Calculated properties

formula & symmetry & case & functional & remark & surface energy σ [J/m²] \\
\hline
tetragonal Sc$_5$Al$_3$ & #123 & (1 1 0) surface plane, film 4.4 angstroms in thickness & LDA & doubtful: it includes the strain energy of another functional's geometry & 1.54 \\
NbTi2C3 & P-3m1 & (10-10) surface, 10.7 Å film & OFR2 & doubtful: it includes the strain energy of another functional's geometry & 3.77 \\
orthorhombic Pb$_4$SnSe$_2$Te$_3$ & #44 & (1 0 0) surface plane, film 8.9 angstroms in thickness & SOGGA & doubtful: it includes the strain energy of another functional's geometry & 0.32 \\
BeHgZnS3 & Imm2 & (100) surface, 7.4 Å film & HSE06 & - & 0.34 \\
trigonal AlGeO$_3$ & #162 & (11$\bar{2}$0) surface plane, film 9.7 angstroms in thickness & LDA & doubtful: it includes the strain energy of another functional's geometry & 1.65 \\
trigonal FeCo$_3$Pd$_2$ & #156 & (11$\bar{2}$0) surface plane, film 6.5 angstroms in thickness & HSEsol & doubtful: it includes the strain energy of another functional's geometry & 1.84 \\
Au8In2Ge & Immm & (001) surface, 5.9 Å film & TM & doubtful: it includes the strain energy of another functional's geometry & 1.20 \\
CaPtP & Pmc21 & (110) surface, 7.7 Å film & r2SCAN+D3(BJ) & - & 1.64 \\
hexagonal YH$_2$Cl & #191 & (11$\bar{2}$0) surface plane, film 11.4 angstroms in thickness & r2SCAN & - & 0.56 \\
Nb4CrN5 & I4/m & (001) surface, 8.6 Å film & PBEsol & - & 1.36 \\
monoclinic Sr$_2$O$_5$I & #5 & (0 0 1) surface plane, film 11.3 angstroms in thickness & PBEsol & - & 0.50 \\
Nb2C & P-3m1 & (11-20) surface, 4.7 Å film & r2SCAN & - & 3.12 \\